DFT results

HSE06 hybrid DFT gives V2C (R-3m, No. 166) (on the lattice of Mo2C) a min. optical phonon freq. at Γ (imag. as negative) of 197.2 1/cm.

r2SCAN meta-GGA predicts that Al3GaGeO8 (Cm) has a static dielectric constant of 8.8.

SCAN gives TiNbAl (P63/mmc) a density of electronic states g(E) within roughly 0.2 eV on either side of the Fermi level of 0.426 states/eV per atom.

DFT (PBEsol) gives CdZnGaAl2 (I4mm, No. 107) an atomic volume of 18.2 Å3/atom.

r2SCAN meta-GGA predicts that Ti3PtN (Pm-3m, No. 221) (on the lattice of Cr3PtN) has a min. optical phonon freq. at Γ (imag. as negative) of 193.6 1/cm.

optB86b-vdW predicts that MgCd4Se5 (I-4m2) has an atomic volume of 28.5 Å3/atom.

DFT (PBEsol) gives SrY3Zn2 (P4/mmm, No. 123) a formation energy of -0.16 eV/atom.

r2SCAN meta-GGA predicts that In3S2 (C2/m, No. 12) has an atomic volume of 24.8 Å3/atom.

r2SCAN meta-GGA gives Nb4ZnSiC2 (P-6m2) (on the lattice of Nb4ZnAlC2) a density of electronic states g(E) within roughly 0.2 eV on either side of the Fermi level of 0.535 states/eV per atom.

PET-OMat-S (machine-learned potential) predicts that Sr4BaTe5 (I4/mmm) (remark: without LO-TO splitting) has an ω_max(Γ) of 136 1/cm.

r2SCAN meta-GGA predicts that Cs2KInCl6 (R-3) (remark: without LO-TO splitting) has an ω_max(Γ) of 287 1/cm.

HSE06 hybrid DFT predicts that YCuMnGe2 (I-4m2, No. 119) (-0.75% uniaxial strain along [110]) has a density of electronic states g(E) within roughly 0.2 eV on either side of the Fermi level of 0.305 states/eV per atom, a spin polarization near the Fermi level of -45.52 %, a largest atomic spin magnetic moment of 4.068 Bohr magnetons, a strain energy of 0.436 meV atom⁻¹ and a uniaxial stress (+ tensile, − compressive) of -1.002 GPa.